First-principles data

Formula & Space group & System & Method & Remark & Result \\
\hline
gaseous Si(SH)2 & - & name: bis(sulfanyl)silicon & PBE0-D3(BJ)//ωB97X-D3(BJ) & not checked against measurements & vertical ionisation energy (VIE) 8.93 eV; adiabatic ionization energy 8.55 eV; vertical first electron affinity 0.48 eV; EA_ad 0.81 eV; vertical detachment energy of the anion 1.40 eV \\
dried amorphous SiO$_2$ surface with strained, exposed Si and a free OH density of 1.4 nm⁻² & - & surface O atom (bonded to Si, and to Zr of the adsorbate; 0.6 Å below the adsorbate-free surface's top heavy atom) beside reacted ZrCp(NMe2)3 (split into C9H17N2Zr (on O) and C2H6N (on Si)), areal coverage of 0.69 per square nanometer & r2SCAN on r2SCAN+rVV10 geometries & one small patch, and a learned potential made the glass; the surface is metastable, as it has a lower form; other products may be lower & O Bader charge (ground state) -1.49 e; final-state partial charge on O from Bader analysis, including the charge of the core hole -0.85 e \\
SiC & P63mc & interstitial Na at the C core of the basal 90° Shockley partial, 4H polytype, Burgers vector 1/3⟨1-100⟩, line along ⟨11-20⟩, glide plane (0001), core structure: glide set, with the double-period reconstruction, one defect per 12.3 Å of line & HSE06 on r2SCAN geometries & the same calculation in r2SCAN missed its lab check in Si & defect–dislocation interaction energy at defect charge q = +1, with attraction counted as positive 2.01 eV \\
zinc-blende GaP & F-43m & Mg on Ga's site, charge -1, no free-carrier scattering & HSE06 (partly with r2SCAN force constants) + T-matrix and Boltzmann transport & the same calculation in r2SCAN missed its lab check on dopants that give free carriers; the defect's scattering is probably a little low & k$_L$ (300 K, defect conc. 1e17 cm⁻³) 114 W m⁻¹ K⁻¹; k$_L$ (300 K, defect conc. 1e18 cm⁻³) 113 W m⁻¹ K⁻¹; 300 K lattice thermal conductivity at a defect density of 1E19 cm-3 103 W m⁻¹ K⁻¹; lattice thermal conductivity at 300 K for a defect concentration of 1 × 10²⁰ cm⁻³ 62.8 W m⁻¹ K⁻¹; phonon thermal conductivity at 300 K and a defect density of 1 × 10²¹ cm⁻³ 24.6 W m⁻¹ K⁻¹ \\
gaseous BH2(CF3) & - & name: (trifluoromethyl)borane & CCSD(T)//ωB97X-D3(BJ) & - & vertical ionisation energy (VIE) 13.17 eV; adiabatic ionization energy 11.69 eV \\
gas-phase dissociative ionization e⁻ + Sn(O)Me2 → SnMe2 + O⁺ + 2 e⁻ & - & - & r2SCAN-D4//ωB97X-D3(BJ) & not checked against measurements & 0 K thermochemical threshold energy 17.49 eV \\
third transition state in the aqueous cleavage of the Si-Si bond of Si(SiH3)2(OH)-SiH3 (a cluster model of silicon) by HF2⁻ & - & 3 further explicit waters, etchant at 1 mol/L, associative path; at this point: 2 H transfers & ωB97M-V/SMD//B3LYP-D4 & - & IAO charge on the central Si atom 1.10 e; IAO atomic charge on the departing Si atom -0.16 e \\
Si-O bond cleavage in Si(OH)$_3$-OH by HF in aqueous solution & - & 1 further explicit water, etchant at 1 mol/L, associative path & LC-ωPBE-D3(BJ)/SMD//B3LYP-D4 & this method missed its lab check; the change with temperature is unreliable & common logarithm of the transition-state theory (TST) rate per bond per second in 1 molar etchant at 80 °C -0.7 \\
HF/Si(100) at a coverage of 3.4 HF per nm² (starting from the clean p(2×2) buckled-dimer surface) & - & recoil ejection of SiF from the surface, outward momentum normal to the surface imparted to the entire SiF moiety, attached via 3 Si–Si bonds with its Si lying 1.51 Å beneath the topmost atom, 1.18 nm² simulation cell, 0 K & r2SCAN molecular dynamics & not checked against measurements & estimated outward translational kinetic energy of emitted SiF far from the surface, given a recoil of 8.667 eV 0.33 eV; estimated outward translational kinetic energy of emitted SiF far from the surface, given a recoil of 9.253 eV 1.14 eV \\
HfO$_2$ (Pca2₁) & - & (001)-oriented film under -3% epitaxial (biaxial) strain, coherent switching by the shift-across (SA) path through Pbcm & DFT-LDA & not checked against measurements & ferroelectric polarization P$_s$ along c, half of the total reversal 2P_s 67.0 μC/cm² \\
yttrium-doped wurtzite Al$_{0.75}$Sc$_{0.25}$N (16.7% of cation sites) & - & (0001) epitaxial film, 0% biaxial strain, alloy modeled by one Al$_{28}$Sc$_{12}$Y$_8$N$_{48}$ SQS & DFT (PBEsol) & not checked against measurements & longitudinal wave velocity along the c axis at constant electric displacement 7.75 km s⁻¹ \\
iridium cluster (n = 3) on a bare InP(110) substrate & - & lowest-energy configuration found, surface reaction allowed & r2SCAN+rVV10 & may include a change of the surface itself; an atom lies within the surface; it reacts with the surface, and a lower structure may well be missing & closest Ir···Ir contact within the cluster 2.77 angstrom; shortest interatomic distance to P in the surface 2.23 angstrom; net atomic charge summed over the cluster, Bader method -1.59 e; total Hirshfeld spin moment of the cluster 0.5 μB; metal–support adhesion energy of the whole cluster, with the free cluster held in its adsorbed shape (positive if bound) 15.27 eV \\
Cu(111) (clean surface) & - & reaction Zr(NMe2)4 → Zr(NMe2)3* + NMe2* (Zr(NMe2)4 = tetrakis(dimethylamido)zirconium) at a full inhibitor layer of acetic acid (bound by AcOH → C2H3O2* + ½ H2; 6.7 per nm²), less one molecule per cell,, simulation cell cross-section 1.48 nm² & r2SCAN+rVV10 & not checked against measurements; the inhibitors move aside, over an unknown barrier & adsorbed-product state energy with respect to the isolated reactants -1.30 eV \\
a-In–Ga–Zn–O with cation ratio In:Ga:Zn = 1:1:2 & - & nearest metal to an H on metal at an O vacancy holding one H (charge -1; with two electrons trapped on metals) & LAK ΔSCF on r2SCAN geometries & not checked against measurements; a learned potential made the glass; without the cell's charged background, about 0.2 eV higher per unit of positive charge; most sites may ionize in a larger cell; most sites include a lasting rearrangement of the glass; most sites are probably less stable than at charge +1 & Zn 2p BE shift vs. the defect-free film's Zn mean (average of 7 Zn sites) 0.16 eV; minimum Zn 2p core-level shift (CLS) across 7 Zn sites, referenced to the mean Zn binding energy in the defect-free film -0.31 eV; ΔBE(Zn 2p) relative to the Zn mean in the defect-free film (max of 7 Zn sites) 0.49 eV \\
gas-phase reaction e + NbOF$_2$ → NbF$_2$ + O⁺ + 2e & - & - & ωB97M-V//ωB97X-D3(BJ) & not checked against measurements & 0 K thermochemical threshold energy 20.92 eV \\
a-In–Ga–Zn–O with cation ratio In:Ga:Zn = 3:2:1 & - & O atom (bonded to 2 In and 1 Ga at 1.86 to 2.11 Å) (the lower in coupling of 2 such), pristine structure from quench run 2 & DFT (r2SCAN) & such values missed their lab check; a learned potential made the glass & oxygen-17 quadrupolar coupling C_Q 5.23 MHz; η$_Q$ 0.49 \\